Calculated properties

1. initially bare Mo(110), after adsorbing 3.6 S per nm², 0.84 nm² cell: rev-vdW-DF2//r²SCAN+rVV10 (remark: r2SCAN+rVV10 missed its lab check on level shifts) work function Φ 5.02 eV, change in surface work function compared with the surface before modification 0.25 eV
2. quartz (silica) [P3₂21, No. 154], S_O-Sn_Si pair, charge 0, atom: S with 1 Si at 2.08 Å and 1 Sn at 2.31 Å, part of the defect: PBEsol ΔSCF on r²SCAN geometries (remark: such values missed their lab check, which had only other elements) S 2p BE shift referenced to the sulfur-on-oxygen defect with charge 0 0.26 eV
3. Ge on W's site in free-standing monolayer 2H-WSe2: HSE06 hybrid DFT most positive thermodynamically stable charge 1 e, most negative stable charge state -2 e
4. cleavage of the Si-H bond in Si(OH)₂F-H by aqueous F⁻, 3 additional explicit H₂O, etchant at 1 mol L⁻¹, alternative pathway (associative) rather than the lowest found: ωB97M-V/SMD//B3LYP-D4 (remark: this method missed its lab check) ΔG‡(25 °C, largest rise from reactants or any earlier minimum) 91.0 kJ mol⁻¹
5. H-Ge(111) surface with each top Ge atom singly terminated, etch step (*Ge)3GeF + F2(g) → (*Ge)2GeF2 + *GeF (F2 breaking the Ge-Ge back bond), 1.25 nm² supercell: r²SCAN+rVV10 change in outward dipole moment per cell after the reaction step and removal of any gaseous product, relative to the surface before the step -0.11 e Å
6. CO₂ adsorbate on the N/Ti-terminated TiN(100) facet: rev-vdW-DF2 closest O(ads)–Ti(surf) contact 2.22 angstrom, closest C(ads)–N(surf) contact 1.41 angstrom, closest C(ads)–Ti(surf) contact 2.63 angstrom, O–C bond length in the adsorbate 1.28 angstrom
7. beta-silicon nitride [P6₃/m, No. 176], P_Si-P_Si pair, charge +1, spin 1/2, about C1 symmetry, nucleus: Si with 4 N at 1.72 to 1.75 Å, 5.99 Å from the atom with the most spin: HSE06 hybrid DFT (remark: this charge is never the stable one; the isotropic part lacks core polarization) ²⁹Si principal hyperfine coupling constant (smallest in magnitude) -21.4 MHz, intermediate-magnitude principal value of the ²⁹Si hyperfine tensor -21.5 MHz, largest-magnitude principal value of the ²⁹Si hyperfine tensor -25.7 MHz
8. gas-phase reaction NiF2 → NiF + F: CCSD(T)//PBE0-D3(BJ) (remark: the program warned about an electronic state; a large T1 diagnostic) molar enthalpy of reaction at 298 K 503.7 kJ mol⁻¹